Computed values

Sc2AsSe (P63/mmc), Bi substituting for Sc, 6.25% Bi by r2SCAN => lattice parameter a 3.872 angstrom, lattice constant c 13.01 angstrom, mean dopant-site bond length (CN = 6) 2.912 angstrom, relative change in volume per atom 2.338 %
Np2Se5 (P42/nmc), (001) surface, 5.2 Å film by rVV10 (remark: doubtful: it includes the strain energy of another functional's geometry) => E_surf 0.49 J/m²
TaAsTe (Immm, #71) by PET-OMAD-S (machine-learned potential) (remark: without LO-TO splitting) => highest-frequency Γ mode without LO–TO splitting 243 1/cm
WPt5 intermetallic (Cmmm, #65), (100) face, t_film = 3.9 Å by HISS => E_vac − EF 5.50 eV